Simulation summary

We ran DFT (r2SCAN) on MnRuCuAl2 intermetallic (#107) and found that its magnetic moment is 0.00 Bohr magnetons per atom. We ran DFT (r2SCAN) on Ba2SmMgN3 (Cm) (remark: 4f moments left out) and found that its magnetic moment is 0.00 Bohr magnetons per atom. We ran DFT (r2SCAN) on Zr2GeO6 (#14) and found that its magnetic moment is 0.00 Bohr magnetons per atom. We ran r2SCAN+rVV10 on MgGe2Bi2 (#143) and found that its magnetic moment is 0.00 Bohr magnetons per atom. We ran DFT (r2SCAN) on molybdenum cobalt silicide (MoCoSi) (#74) and found that its magnetic moment is 0.00 Bohr magnetons per atom. We ran DFT (r2SCAN) on FeRhPd6 intermetallic (#225) and found that its magnetic moment is 0.86 Bohr magnetons per atom. We ran DFT (r2SCAN) on BaKr2F6 (#12) and found that its magnetic moment is 0.00 Bohr magnetons per atom. When ruthenium oxide (Ru3O8) (#146) is calculated with DFT (r2SCAN) (remark: the magnetic order is undecided), the magnetic moment is 0.00 Bohr magnetons per atom. We ran DFT (PBEsol) on NiPd3 (P63/mmc) and found that its magnetic moment is 0.46 Bohr magnetons per atom. We ran DFT (r2SCAN) on ScMgNi5 intermetallic (#156) (remark: the magnetic order is undecided) and found that its magnetic moment is 0.16 Bohr magnetons per atom. When B3NO6 (#1) is calculated with DFT (r2SCAN), the magnetic moment is 0.00 Bohr magnetons per atom. We ran DFT (PBEsol) on iron nickel carbide (Fe3Ni3C) (#57) and found that its magnetic moment is 0.00 Bohr magnetons per atom. When Mn2Fe intermetallic (#139) is calculated with DFT (r2SCAN), the magnetic moment is 0.00 Bohr magnetons per atom. When BaZnW2Te6 (Cmcm) is calculated with DFT (r2SCAN), the magnetic moment is 0.00 Bohr magnetons per atom. We ran r2SCAN+rVV10 on AsTeCl (#62) and found that its magnetic moment is 0.00 Bohr magnetons per atom. We ran r2SCAN+rVV10 on Ca3Li5RbB21F6 (#123) and found that its magnetic moment is 0.00 Bohr magnetons per atom.